DFT results

r²SCAN+rVV10 predicts that orthorhombic Ga₄Zn₄Ca₇ in Immm has a maximum plasma frequency over all directions of 5.52 eV and a plasma frequency spread Δωp (max − min) of 4.49 eV.
r²SCAN+rVV10 gives Ca7TlIn2N2 in Cmmm a maximum plasma frequency over all directions of 4.17 eV and a plasma frequency spread Δωp (max − min) of 1.94 eV.
r²SCAN+rVV10 gives tetragonal PbNi₂Lu₂ in I4₁/amd a maximum plasma frequency over all directions of 5.48 eV and a plasma frequency spread Δωp (max − min) of 3.39 eV.
r²SCAN+rVV10 predicts that tetragonal Al₇Hf in P4/mmm has a maximum plasma frequency over all directions of 6.27 eV and a plasma frequency spread Δωp (max − min) of 1.92 eV.
r²SCAN+rVV10 predicts that La3Ir2HgC2 in Pmmm has a maximum plasma frequency over all directions of 5.75 eV and a plasma frequency spread Δωp (max − min) of 3.09 eV.
r²SCAN+rVV10 predicts that orthorhombic Pb₂Pt₃Se₂ in Cmcm has a maximum plasma frequency over all directions of 2.91 eV and a plasma frequency spread Δωp (max − min) of 0.95 eV.
r²SCAN+rVV10 gives orthorhombic Pd₈Ca₂B₂H in Cmmm a maximum plasma frequency over all directions of 5.05 eV and a plasma frequency spread Δωp (max − min) of 1.50 eV.
r²SCAN+rVV10 gives Sr2Hg2Te in R-3m a maximum plasma frequency over all directions of 2.99 eV and a plasma frequency spread Δωp (max − min) of 0.02 eV.
r²SCAN+rVV10 predicts that tetragonal TaScCN in P4/nmm has a maximum plasma frequency over all directions of 5.98 eV and a plasma frequency spread Δωp (max − min) of 4.84 eV.
r²SCAN+rVV10 predicts that trigonal Tl₉Ca₂N in P3̄m1 has a maximum plasma frequency over all directions of 5.18 eV and a plasma frequency spread Δωp (max − min) of 3.72 eV.
r²SCAN+rVV10 predicts that La4Zn3As8 in P-42m has a maximum plasma frequency over all directions of 5.44 eV and a plasma frequency spread Δωp (max − min) of 4.28 eV.
r²SCAN+rVV10 predicts that Ba2Pt2I in P63/mmc has a maximum plasma frequency over all directions of 2.82 eV and an intermediate-to-minimum plasma frequency ratio of 4.2.
r²SCAN+rVV10 predicts that rhombohedral PtIrLi₂ in R3̄m has a maximum plasma frequency over all directions of 8.33 eV and a plasma frequency spread Δωp (max − min) of 7.21 eV.
r²SCAN+rVV10 gives hexagonal SnZr₂N in P6₃/mmc a maximum plasma frequency over all directions of 6.15 eV and a plasma frequency spread Δωp (max − min) of 3.03 eV.
r²SCAN+rVV10 gives YIrC in Pmmm a maximum plasma frequency over all directions of 6.33 eV and a plasma frequency spread Δωp (max − min) of 4.06 eV.
r²SCAN+rVV10 predicts that triclinic Al₁₁Re₄ in P1̄ has a maximum plasma frequency over all directions of 1.93 eV and a plasma frequency spread Δωp (max − min) of 0.69 eV.
r²SCAN+rVV10 predicts that monoclinic TaNi₂Te₃ in P2₁/m has a maximum plasma frequency over all directions of 3.02 eV and an average in-plane plasma frequency of 2.31 eV.
r²SCAN+rVV10 predicts that rhombohedral HfInS₂ in R3̄m has a maximum plasma frequency over all directions of 5.30 eV and a plasma frequency spread Δωp (max − min) of 3.91 eV.
r²SCAN+rVV10 predicts that Ti2Mo3Ge3 in Fmm2 has a maximum plasma frequency over all directions of 2.59 eV.
r²SCAN+rVV10 gives Y2IrC2 in I4/mmm a maximum plasma frequency over all directions of 4.12 eV and a plasma frequency spread Δωp (max − min) of 1.27 eV.
r²SCAN+rVV10 gives orthorhombic Nb₂B₃Cl in Cmcm a maximum plasma frequency over all directions of 5.21 eV and a plasma frequency spread Δωp (max − min) of 4.77 eV.
r²SCAN+rVV10 predicts that Ca2PdH4 in I4/mmm has a maximum plasma frequency over all directions of 4.03 eV and a plasma frequency spread Δωp (max − min) of 2.35 eV.
r²SCAN+rVV10 predicts that rhombohedral Ti₆C₃O₄ in R3̄m has a maximum plasma frequency over all directions of 4.58 eV and a plasma frequency spread Δωp (max − min) of 4.12 eV.
r²SCAN+rVV10 gives monoclinic TaHfTe₆ in Pm a maximum plasma frequency over all directions of 6.98 eV and an average in-plane plasma frequency of 5.15 eV.